Calculations on Ba₂S₃SeTe₂ (Amm2, No. 38) with PET-MAD-S 1.6 (machine-learned potential) yield an enthalpy of mixing ΔH_mix from the P4mm end members BaTeSe₂ and BaTeS₂ of 6.008 meV/atom.
With RPA@r2SCAN, we obtain for BaTeSeS (Pmm2) an enthalpy of mixing ΔH_mix from the P4mm end members BaTeSe₂ and BaTeS₂ of 14.36 meV/atom.